Within LDA, a (110)-oriented surface of Po1 Sn1 (F-43m) (5.1 Å slab) is found to have an electron affinity of 3.90 eV. ZnHgSe2 (Cm) was studied in PBE0, where its volume equals 26.1 Å³ per atom.